We ran DFT (r2SCAN) on a Zn atom (neighbours O at 1.90, 1.95, 2.03 and 2.05 Å; nearest metal In at 2.97 Å; 2.39 Å from the defect) at interstitial H (charge +1; as a hydroxyl; nearest metals Zn at 2.4 Å, Zn at 2.4 Å, In at 2.5 Å, Ga at 2.6 Å and Ga at 2.9 Å) in amorphous InGaZnO₄ generated with a cooling rate of 3 K/ps (remark: such values missed their lab check; a learned potential made the glass; includes a lasting rearrangement of the glass) and found that its ⁶⁷Zn NQCC (C_Q) is -20.1 MHz and its quadrupolar asymmetry is 0.37.